Computed values

compound	space group	theory	result
BaUON2	P4/mmm, no. 123	r2SCAN	nearest neighbours (U–N) 2.13 Å; nearest neighbours (U–O) 2.23 Å; nearest neighbours (Ba–O) 3.01 Å
Ta4W3	R-3m, no. 166	r2SCAN	nearest neighbours (Ta–Ta) 2.76 Å; nearest neighbours (Ta–W) 2.79 Å